Computed values

LAK predicts that MgPb₂SSe₂ [P3̄m1, trigonal] has a calculated band-gap energy of 1.25 eV.